Relaxed structures from a DFT study of the etch step (*Ge)Si(OH)3 + H(g) → *Ge• + SiH(OH)3(g) (H• breaking the last Si-Ge back bond, from the Si side) on Ge(111), with one H on each top Ge atom

They can include metastable forms and reference structures, such as a clean host or a free molecule. Learned potentials proposed many of the starting structures, and made any amorphous part.

A slab (Ge54H20O3Si), relaxed in r2SCAN+rVV10 with the first 27 atoms held:
78
Lattice="11.9997 0 0 -5.9999 10.3921 0 0 0 25" pbc="T T F"
H 0 0 6
H 4 0 6
H 8 0 6
H -2 3.464 6
H 2 3.464 6
H 6 3.464 6
H -4 6.928 6
H 0 6.928 6
H 4 6.928 6
Ge 0 0 7.541
Ge 4 0 7.541
Ge 8 0 7.541
Ge -2 3.464 7.541
Ge 2 3.464 7.541
Ge 6 3.464 7.541
Ge -4 6.928 7.541
Ge 0 6.928 7.541
Ge 4 6.928 7.541
Ge 0 2.309 8.358
Ge 4 2.309 8.358
Ge 8 2.309 8.358
Ge -2 5.773 8.358
Ge 2 5.773 8.358
Ge 6 5.773 8.358
Ge -4 9.237 8.358
Ge 0 9.237 8.358
Ge 4 9.237 8.358
Ge 0.001 2.308 10.796
Ge 4.002 2.306 10.792
Ge 8.004 2.309 10.796
Ge -2 5.772 10.795
Ge 2.002 5.771 10.794
Ge 6.004 5.774 10.795
Ge -3.999 9.236 10.793
Ge 0.001 9.236 10.792
Ge 4.004 9.235 10.796
Ge 2.003 1.152 11.612
Ge 6.004 1.152 11.607
Ge 10.003 1.151 11.617
Ge 0.002 4.617 11.613
Ge 4.005 4.614 11.604
Ge 8.002 4.617 11.619
Ge -1.997 8.082 11.606
Ge 2.002 8.081 11.606
Ge 6.006 8.081 11.617
Ge 6.004 1.155 14.046
Ge 4.013 4.624 14.041
Ge -2 8.078 14.043
Ge 2.011 8.069 14.044
Ge 2.002 1.142 14.053
Ge 10.008 1.149 14.06
Ge -0.002 4.621 14.054
Ge 8.002 4.618 14.062
Ge 6.003 8.075 14.058
Ge -1.997 3.459 14.839
Ge 2.009 3.462 14.81
Ge 6.003 3.459 14.841
Ge -3.992 6.927 14.845
Ge 0.003 6.931 14.833
Ge -5.995 10.382 14.849
Ge -1.99 10.385 14.828
Ge 2.003 10.382 14.823
Ge 4.007 6.923 14.857
H 5.994 3.444 16.381
H -1.988 3.459 16.381
H 2.016 3.459 16.364
H -3.964 6.936 16.383
H -0.001 6.935 16.374
H -5.986 10.386 16.388
H -1.987 10.383 16.37
H 1.988 10.386 16.371
Si 3.953 6.896 17.224
H 2.455 5.213 17.393
O 5.387 6.25 17.661
O 2.643 6.079 17.768
O 3.865 8.385 17.893
H 3.003 8.806 17.919
H 5.673 6.358 18.572

A slab (Ge54H20O3Si), relaxed in r2SCAN+rVV10 with the first 27 atoms held:
78
Lattice="11.9997 0 0 -5.9999 10.3921 0 0 0 25" pbc="T T F"
H 0 0 6
H 4 0 6
H 8 0 6
H -2 3.464 6
H 2 3.464 6
H 6 3.464 6
H -4 6.928 6
H 0 6.928 6
H 4 6.928 6
Ge 0 0 7.541
Ge 4 0 7.541
Ge 8 0 7.541
Ge -2 3.464 7.541
Ge 2 3.464 7.541
Ge 6 3.464 7.541
Ge -4 6.928 7.541
Ge 0 6.928 7.541
Ge 4 6.928 7.541
Ge 0 2.309 8.358
Ge 4 2.309 8.358
Ge 8 2.309 8.358
Ge -2 5.773 8.358
Ge 2 5.773 8.358
Ge 6 5.773 8.358
Ge -4 9.237 8.358
Ge 0 9.237 8.358
Ge 4 9.237 8.358
Ge 0.001 2.309 10.796
Ge 4.002 2.306 10.793
Ge 8.004 2.308 10.796
Ge -1.996 5.772 10.795
Ge 2 5.774 10.795
Ge 6.002 5.771 10.794
Ge -3.998 9.236 10.792
Ge 0.003 9.236 10.793
Ge 3.999 9.235 10.796
Ge 2.003 1.152 11.608
Ge 6.004 1.153 11.611
Ge 10.004 1.151 11.616
Ge 0.004 4.616 11.619
Ge 4.002 4.614 11.603
Ge 8.004 4.617 11.613
Ge -1.996 8.082 11.606
Ge 2.001 8.081 11.617
Ge 6.004 8.081 11.606
Ge 2.007 1.154 14.047
Ge 3.995 4.625 14.04
Ge -1.991 8.077 14.043
Ge 5.998 8.068 14.043
Ge 6.008 1.143 14.053
Ge 10.001 1.149 14.059
Ge 0.006 4.619 14.062
Ge 8.011 4.621 14.055
Ge 2.005 8.075 14.058
Ge -1.992 3.458 14.839
Ge 2.008 3.459 14.84
Ge 6.001 3.463 14.811
Ge -3.991 6.931 14.833
Ge 0.004 6.927 14.846
Ge -5.991 10.381 14.823
Ge -1.995 10.385 14.828
Ge 2.007 10.382 14.848
Ge 4.003 6.923 14.857
H 2.021 3.446 16.38
H -1.996 3.456 16.382
H 5.998 3.462 16.365
H -3.982 6.935 16.374
H -0.02 6.936 16.384
H -5.971 10.384 16.371
H -1.991 10.383 16.371
H 2.002 10.388 16.388
Si 4.069 6.905 17.224
H 5.557 5.213 17.379
O 2.633 6.274 17.676
O 5.375 6.077 17.763
H 5.02 8.842 17.848
O 4.169 8.398 17.88
H 2.37 6.368 18.595

A slab (Ge54H20O3Si), relaxed in r2SCAN+rVV10 with the first 27 atoms held:
78
Lattice="11.9997 0 0 -5.9999 10.3921 0 0 0 25" pbc="T T F"
H 0 0 6
H 4 0 6
H 8 0 6
H -2 3.464 6
H 2 3.464 6
H 6 3.464 6
H -4 6.928 6
H 0 6.928 6
H 4 6.928 6
Ge 0 0 7.541
Ge 4 0 7.541
Ge 8 0 7.541
Ge -2 3.464 7.541
Ge 2 3.464 7.541
Ge 6 3.464 7.541
Ge -4 6.928 7.541
Ge 0 6.928 7.541
Ge 4 6.928 7.541
Ge 0 2.309 8.358
Ge 4 2.309 8.358
Ge 8 2.309 8.358
Ge -2 5.773 8.358
Ge 2 5.773 8.358
Ge 6 5.773 8.358
Ge -4 9.237 8.358
Ge 0 9.237 8.358
Ge 4 9.237 8.358
Ge 0.001 2.306 10.794
Ge 4.002 2.305 10.792
Ge 8.003 2.308 10.795
Ge -1.998 5.773 10.794
Ge 2.001 5.773 10.794
Ge 6.002 5.776 10.795
Ge -3.999 9.235 10.794
Ge 0.003 9.235 10.795
Ge 4.003 9.235 10.796
Ge 2.004 1.151 11.608
Ge 6.004 1.152 11.613
Ge 10.003 1.151 11.614
Ge 0.003 4.615 11.609
Ge 4.003 4.615 11.601
Ge 8.002 4.617 11.61
Ge -1.997 8.081 11.612
Ge 2.004 8.081 11.615
Ge 6.004 8.082 11.62
Ge 2 1.149 14.045
Ge 0.003 4.612 14.049
Ge 3.995 4.629 14.037
Ge 6.008 1.143 14.054
Ge 10.006 1.148 14.053
Ge 8.008 4.622 14.05
Ge -1.999 8.079 14.053
Ge 2.016 8.076 14.057
Ge 5.998 8.08 14.063
Ge -1.996 3.457 14.832
Ge 2.007 3.457 14.828
Ge 6 3.464 14.809
Ge -3.998 6.927 14.843
Ge 0.008 6.923 14.825
Ge -5.993 10.39 14.845
Ge -1.998 10.39 14.833
Ge 2.011 10.385 14.845
Ge 4.009 6.921 14.871
H 0.017 0.019 16.383
H -1.994 3.46 16.375
H 2.011 3.46 16.37
H 6.002 3.468 16.363
H -3.986 6.914 16.383
H -0.004 6.909 16.373
H -1.997 10.39 16.375
H 2.013 10.387 16.385
Si 3.987 6.873 17.25
H 4.718 4.742 17.42
O 5.233 7.832 17.69
O 4.077 5.34 17.816
H 1.849 6.958 17.929
O 2.633 7.512 17.906
H 5.281 8.113 18.608

A slab (Ge54H20O3Si), relaxed in r2SCAN+rVV10 with the first 27 atoms held:
78
Lattice="11.9997 0 0 -5.9999 10.3921 0 0 0 25" pbc="T T F"
H 0 0 6
H 4 0 6
H 8 0 6
H -2 3.464 6
H 2 3.464 6
H 6 3.464 6
H -4 6.928 6
H 0 6.928 6
H 4 6.928 6
Ge 0 0 7.541
Ge 4 0 7.541
Ge 8 0 7.541
Ge -2 3.464 7.541
Ge 2 3.464 7.541
Ge 6 3.464 7.541
Ge -4 6.928 7.541
Ge 0 6.928 7.541
Ge 4 6.928 7.541
Ge 0 2.309 8.358
Ge 4 2.309 8.358
Ge 8 2.309 8.358
Ge -2 5.773 8.358
Ge 2 5.773 8.358
Ge 6 5.773 8.358
Ge -4 9.237 8.358
Ge 0 9.237 8.358
Ge 4 9.237 8.358
Ge 0.001 2.309 10.796
Ge 4.001 2.31 10.793
Ge 8.001 2.307 10.794
Ge -1.997 5.77 10.796
Ge 2.004 5.771 10.795
Ge 6 5.768 10.793
Ge -3.995 9.238 10.792
Ge 0.003 9.235 10.793
Ge 3.999 9.237 10.793
Ge 2.003 1.154 11.612
Ge 6.001 1.152 11.609
Ge 10.002 1.153 11.613
Ge 0.006 4.617 11.616
Ge 4.003 4.615 11.618
Ge 8.003 4.616 11.612
Ge -1.995 8.08 11.611
Ge 2.003 8.08 11.613
Ge 6.005 8.081 11.594
Ge 6.006 1.154 14.046
Ge 5.987 8.071 14.028
Ge 2.011 1.161 14.053
Ge 9.996 1.154 14.055
Ge 0.011 4.613 14.058
Ge 4.007 4.626 14.058
Ge 8 4.606 14.053
Ge -1.987 8.083 14.052
Ge 2.02 8.077 14.053
Ge -1.992 3.463 14.838
Ge 6 3.457 14.843
Ge -3.999 6.926 14.805
Ge 0.016 6.925 14.833
Ge -5.993 10.384 14.808
Ge -1.991 10.391 14.834
Ge 2 10.386 14.839
Ge 2.013 3.466 14.85
Ge 4.008 6.924 14.879
H 7.997 0.001 16.379
H 6.012 3.444 16.382
H -1.994 3.459 16.38
H 2.012 3.454 16.389
H 0.005 6.93 16.378
H 7.994 6.932 16.359
H -1.988 10.388 16.375
H 6.011 10.371 16.362
H 6.25 6.308 17.347
Si 4.101 6.979 17.256
H 4.632 9.18 17.384
O 5.4 6.134 17.761
O 4.033 8.532 17.767
O 2.833 6.206 17.921
H 2.055 6.735 18.109

A slab (Ge54H20O3Si), relaxed in r2SCAN+rVV10 with the first 27 atoms held:
78
Lattice="11.9997 0 0 -5.9999 10.3921 0 0 0 27.5" pbc="T T F"
H 0 0 6
H 4 0 6
H 8 0 6
H -2 3.464 6
H 2 3.464 6
H 6 3.464 6
H -4 6.928 6
H 0 6.928 6
H 4 6.928 6
Ge 0 0 7.541
Ge 4 0 7.541
Ge 8 0 7.541
Ge -2 3.464 7.541
Ge 2 3.464 7.541
Ge 6 3.464 7.541
Ge -4 6.928 7.541
Ge 0 6.928 7.541
Ge 4 6.928 7.541
Ge 0 2.309 8.358
Ge 4 2.309 8.358
Ge 8 2.309 8.358
Ge -2 5.773 8.358
Ge 2 5.773 8.358
Ge 6 5.773 8.358
Ge -4 9.237 8.358
Ge 0 9.237 8.358
Ge 4 9.237 8.358
Ge 0.002 2.309 10.795
Ge 4.002 2.308 10.793
Ge 8.002 2.307 10.795
Ge -1.995 5.77 10.795
Ge 2 5.775 10.794
Ge 6.005 5.771 10.793
Ge -3.997 9.237 10.79
Ge 0.006 9.236 10.793
Ge 4.001 9.234 10.796
Ge 2.004 1.154 11.608
Ge 6.004 1.153 11.611
Ge 10.004 1.151 11.615
Ge 0.006 4.617 11.618
Ge 4.003 4.617 11.601
Ge 8.005 4.617 11.614
Ge -1.995 8.081 11.605
Ge 2.002 8.081 11.618
Ge 6.006 8.08 11.607
Ge 2.009 1.156 14.047
Ge 3.997 4.626 14.039
Ge -1.99 8.077 14.042
Ge 6 8.068 14.043
Ge 6.007 1.142 14.053
Ge 10.001 1.15 14.058
Ge 0.008 4.618 14.061
Ge 8.013 4.621 14.055
Ge 2.008 8.075 14.059
Ge -1.99 3.459 14.841
Ge 2.01 3.461 14.842
Ge 6.003 3.462 14.81
Ge -3.99 6.931 14.837
Ge 0.005 6.926 14.846
Ge -5.989 10.382 14.819
Ge -1.996 10.383 14.833
Ge 2.007 10.383 14.846
Ge 4.004 6.924 14.858
H 2.02 3.448 16.382
H -1.993 3.459 16.384
H 6.002 3.46 16.363
H -3.981 6.936 16.378
H -0.017 6.935 16.384
H -5.969 10.388 16.367
H -1.993 10.379 16.376
H 1.997 10.39 16.386
Si 4.075 6.902 17.225
H 5.57 5.215 17.382
O 2.646 6.26 17.683
O 5.389 6.082 17.758
O 4.17 8.392 17.888
H 5.022 8.834 17.866
H 2.378 6.36 18.601
